At the HSE level, a (100)-oriented film of BiGe₂HfO₈ (thickness ≈ 10 Å, Se substituted for the outermost O) shows a calculated band gap of 0.00 eV.

According to GGA-PBEsol, the (110) surface of CaY2Pd (space group P4/mmm) (7.5 Å film) has a calculated band gap of 0.00 eV.

At the r2SCAN+SOC level, the (100) surface of Hf2Ti2BiSb (space group I4mm) (7.9 Å film) shows a calculated band gap of 0.00 eV.

According to r2SCAN+rVV10, Ga₃Pt₅ (space group Pbam, #55) has a calculated band gap of 0.00 eV.

According to r²SCAN, a (110) film of YZr2Ga (about 8 Å thick (on the ordered crystal's own axes), with Hf for the outermost Zr) has a calculated band gap of 0.00 eV.

At the SCAN+rVV10 level, BaO₉Sr₂V₃ (space group P-3m1, #164) shows a calculated band gap of 0.00 eV.

At the GW (G0W0 from r2SCAN) level, LiInS2 (space group Pna21) shows a calculated band gap of 3.77 eV. In experiments on it, the band gap is 3.59 eV (298 K).

At the PBEsol+DMFT level, the (100) surface of Fe4Pd4Ni (space group I4/mmm) (8.0 Å film) shows a calculated band gap of 0.00 eV.